Simulation summary

Formula	Case	Theory	Theoretical smallest direct gap [eV]
monoclinic benzene (C₆H₆)	biaxial ε_∥ = +3%, (001) plane	DD-PBE0	7.128